AlCl insertion step at the H3Si–SiH2OH bond
functional: r2SCAN (Psi4)
reaction energy: -77.30 kJ/mol
singlet-triplet gap of the attacker: 251.22 kJ/mol

the insertion of Al(SH) into H3Si-SiH3
functional: MP2 (PySCF)
reaction energy: -95.00 kJ/mol
singlet-triplet gap of the attacker: 214.77 kJ/mol

AlF insertion step at the H3Si–SiH2OH bond
functional: r2SCAN (Psi4)
reaction energy: -65.35 kJ/mol
singlet-triplet gap of the attacker: 283.76 kJ/mol

BF insertion step at the H3C–SiH2F bond
functional: CCSD(T) (PySCF, jul-cc-pV(D+d)Z)
reaction energy: -168.48 kJ/mol
singlet-triplet gap of the attacker: 336.77 kJ/mol